Calculated properties

1. rhombohedral BaTiO3, Cu-for-Ti substitution (Cu_{Ti}), 1 in 9: DFT-HSE06 (remark: doubtful: it includes the strain energy of another functional's geometry) substitution energy E_sub 11.50 eV
2. In4Sb3P [P-43m]: MACE-MPA-0 (machine-learned potential) volume per atom 33.5 Å³/atom